{"compound": "cubic Si(100)/hexagonal SrP(10-10)", "method": "r2SCAN+rVV10 with HSE06 band edges", "valence-band edge of Si above that of SrP [eV]": -0.22, "conduction-band edge of Si above that of SrP [eV]": -0.24}
{"compound": "tetragonal InGaAs2(001) [zincblende (100)]/cubic CuBr(100), fit 2", "method": "r2SCAN+rVV10 with dielectric-dependent hybrid r2SCAN band edges", "remark": "not checked against measurements", "valence-band edge of InGaAs2 above that of CuBr [eV]": 0.49, "conduction-band edge of InGaAs2 above that of CuBr [eV]": -1.60}